DFT results

Q: What does r²SCAN give for Hg₅S₃Se₂ (No. 8) (uniaxial strain ∥ [010]: +2.4%, transverse dimensions constant)?
A: The avg. NN distance r_NN is 2.609 angstrom, the minimum distance from Hg to its nearest neighbors is 2.583 angstrom and the longest Hg bond length in the first coordination shell is 2.699 angstrom.

Task: estimate the PBEsol result for SrCu₄Sb₄ (No. 87) (in the unit cell of SrAu₄Sb₄).
Answer: avg. NN distance r_NN 2.649 angstrom and ⟨d_NN⟩ (Cu site, 4-fold coordination) 2.686 angstrom

Q: What does r2SCAN+D3(BJ) give for ZrTe₅ (No. 63) (strained +1.5% in shear between [001] and [010])?
A: The avg. NN distance r_NN is 2.885 angstrom, the minimum distance from Zr to its nearest neighbors is 2.962 angstrom and the longest Zr bond length in the first coordination shell is 2.998 angstrom.

Task: estimate the r²SCAN result for Hf₃Co₂Ru₂Si₅ (No. 25) (in the unit cell of Hf₃Co₂Ni₂Si₅).
Answer: avg. NN distance r_NN 2.345 angstrom and ⟨d_NN⟩ (Ru site, 8-fold coordination) 2.550 angstrom

Task: estimate the r²SCAN result for L10 TiIr (uniaxial strain ∥ [001]: -2.4%, transverse dimensions constant).
Answer: avg. NN distance r_NN 2.676 angstrom, minimum distance from Ir to its nearest neighbors 2.676 angstrom and longest Ir bond length in the first coordination shell 2.920 angstrom

Q: What does r²SCAN give for HfTa₂SiC₄ (No. 156) (in the unit cell of HfTi₂SiC₄)?
A: The avg. NN distance r_NN is 1.980 angstrom and the ⟨d_NN⟩ (Ta site, 4-fold coordination) is 2.052 angstrom.

Q: What does r²SCAN give for AuCu (No. 221) ((001) in-plane biaxial strain of +2.4%, no out-of-plane cell relaxation)?
A: The avg. NN distance r_NN is 2.705 angstrom, the minimum distance from Au to its nearest neighbors is 2.705 angstrom and the longest Au bond length in the first coordination shell is 2.705 angstrom.

Q: What does HSE06 give for ZrTiPd₂Si₂ (No. 160) ((11-20) in-plane biaxial strain of +2.4%, no out-of-plane cell relaxation)?
A: The avg. NN distance r_NN is 2.563 angstrom, the minimum distance from Si to its nearest neighbors is 2.531 angstrom and the longest Si bond length in the first coordination shell is 3.049 angstrom.

Task: estimate the rev-vdW-DF2 result for MoTaS₂Se₂ (No. 187) (in the unit cell of MoVS₂Se₂).
Answer: avg. NN distance r_NN 2.489 angstrom and ⟨d_NN⟩ (Ta site, 6-fold coordination) 2.456 angstrom

Q: What does PBEsol give for Ag₅In₂ (No. 2) (in the unit cell of Ag₅Al₂)?
A: The avg. NN distance r_NN is 2.762 angstrom and the ⟨d_NN⟩ (In site, 12-fold coordination) is 2.849 angstrom.

Q: What does HSE06+D3 give for SiCl3 (R-3) (+0.75% shear strain between [1-100] and [11-20])?
A: The avg. NN distance r_NN is 2.028 angstrom, the minimum distance from Cl to its nearest neighbors is 2.028 angstrom and the longest Cl bond length in the first coordination shell is 2.028 angstrom.

Task: estimate the HSE06 result for BaCaAl₄O₈ (No. 6) ((100) in-plane biaxial strain of -2.25%, no out-of-plane cell relaxation).
Answer: avg. NN distance r_NN 1.951 angstrom, minimum distance from Ca to its nearest neighbors 2.459 angstrom and longest Ca bond length in the first coordination shell 2.917 angstrom

Q: What does r²SCAN give for SrO₄ (No. 15) (strained +2.4% in shear between [100] and [010])?
A: The avg. NN distance r_NN is 1.582 angstrom, the minimum distance from Sr to its nearest neighbors is 2.562 angstrom and the longest Sr bond length in the first coordination shell is 2.976 angstrom.

Q: What does PBEsol give for Ta₈NiC₄S₈ (No. 166) ((0001) in-plane biaxial strain of +1%, no out-of-plane cell relaxation)?
A: The avg. NN distance r_NN is 2.295 angstrom, the minimum distance from S to its nearest neighbors is 2.370 angstrom and the longest S bond length in the first coordination shell is 2.519 angstrom.

Task: estimate the r²SCAN result for Pt₂Ge (No. 194) (in the unit cell of Ni₂Ge).
Answer: avg. NN distance r_NN 2.371 angstrom and average distance from the Pt site to its first coordination shell 2.565 angstrom

Task: estimate the PBEsol result for NaCuCoTeSe (No. 156) (in the unit cell of NaCuMnTeSe).
Answer: avg. NN distance r_NN 2.599 angstrom and average distance from the Co site to its first coordination shell 2.653 angstrom

Task: estimate the HSE06 result for CaF2 (Fm-3m) (+1% uniaxial strain along [111], other dimensions held).
Answer: avg. NN distance r_NN 2.371 angstrom, minimum distance from Ca to its nearest neighbors 2.371 angstrom and longest Ca bond length in the first coordination shell 2.388 angstrom

Task: estimate the r²SCAN result for TiPdGe (P-62m) (+2% uniaxial strain along [1-100], other dimensions held).
Answer: avg. NN distance r_NN 2.572 angstrom, minimum distance from Ge to its nearest neighbors 2.488 angstrom and longest Ge bond length in the first coordination shell 2.751 angstrom

Q: What does PBEsol give for Cu2Cr3SbSe8 (R-3m) (spins 120° order)?
A: The avg. NN distance r_NN is 2.429 angstrom.

Task: estimate the r2SCAN+D3(BJ) result for TaTi2S2Se4 (Cm) (-1.5% biaxial strain in the (001) plane, other dimensions held).
Answer: avg. NN distance r_NN 2.471 angstrom, minimum distance from Ta to its nearest neighbors 2.423 angstrom and longest Ta bond length in the first coordination shell 2.579 angstrom

Q: What does r²SCAN give for Cd₂SnS₂Te (No. 164) (in the unit cell of Pb₂SnS₂Te)?
A: The avg. NN distance r_NN is 3.004 angstrom and the ⟨d_NN⟩ (Cd site, 6-fold coordination) is 3.047 angstrom.

Task: estimate the r²SCAN result for Ba₂AlSnAs (No. 11) (in the unit cell of Ba₂GaSnAs).
Answer: avg. NN distance r_NN 2.772 angstrom and average distance from the Al site to its first coordination shell 2.370 angstrom

Q: What does PBEsol give for KNaTa₂O₆ (No. 38) ((100)-plane biaxial strain: +1.5%) (remark: doubtful)?
A: The avg. NN distance r_NN is 2.091 angstrom.

Q: What does PBEsol give for V₆NiBi₂ (No. 189) (in the unit cell of Ti₆NiBi₂)?
A: The avg. NN distance r_NN is 2.518 angstrom and the average distance from the V site to its first coordination shell is 2.968 angstrom.

Q: What does r²SCAN give for In₂Ge₂O₇ (No. 96) (in the unit cell of Y₂Ge₂O₇)?
A: The avg. NN distance r_NN is 1.858 angstrom and the ⟨d_NN⟩ (In site, 7-fold coordination) is 2.323 angstrom.

Task: estimate the r²SCAN result for Cu₇PtAu (No. 44) ((100) in-plane biaxial strain of +2.4%, no out-of-plane cell relaxation).
Answer: avg. NN distance r_NN 2.579 angstrom, minimum distance from Au to its nearest neighbors 2.687 angstrom and longest Au bond length in the first coordination shell 2.734 angstrom

Task: estimate the r²SCAN result for Ag₅Cu₃ (No. 10) ((001) in-plane biaxial strain of +1.6%, no out-of-plane cell relaxation).
Answer: avg. NN distance r_NN 2.636 angstrom, minimum distance from Cu to its nearest neighbors 2.500 angstrom and longest Cu bond length in the first coordination shell 3.135 angstrom

Task: estimate the HSE06 result for AgZnSbO₄ (No. 82) (in the unit cell of AgZnAsO₄).
Answer: avg. NN distance r_NN 1.943 angstrom and ⟨d_NN⟩ (Sb site, 4-fold coordination) 1.871 angstrom

Q: What does HSE06 give for Cu₂GaFeO₄ (No. 187) (strained +2.25% in shear between [1-100] and [0001])?
A: The avg. NN distance r_NN is 1.887 angstrom, the minimum distance from Fe to its nearest neighbors is 2.021 angstrom and the longest Fe bond length in the first coordination shell is 2.025 angstrom.

Task: estimate the HSE06 result for Li₂SiTe₃ (No. 44) (in the unit cell of Li₂GeTe₃).
Answer: avg. NN distance r_NN 2.581 angstrom and ⟨d_NN⟩ (Si site, 4-fold coordination) 2.563 angstrom

Q: What does r²SCAN give for Ga₆P₂AsSb₃ (No. 156) ((0001) in-plane biaxial strain of +2%, no out-of-plane cell relaxation)?
A: The avg. NN distance r_NN is 2.496 angstrom, the minimum distance from Ga to its nearest neighbors is 2.364 angstrom and the longest Ga bond length in the first coordination shell is 2.678 angstrom.

Q: What does PBEsol give for Cs₂NaLi₂Br₅ (No. 1) (uniaxial strain ∥ [100]: +3%, transverse dimensions constant)?
A: The avg. NN distance r_NN is 2.807 angstrom, the minimum distance from Cs to its nearest neighbors is 3.481 angstrom and the longest Cs bond length in the first coordination shell is 3.812 angstrom.